DFT results

Compound, Space group, Method, Volume [A^3/atom]
ScGeS, P4/nmm, optB88-vdW, 18.5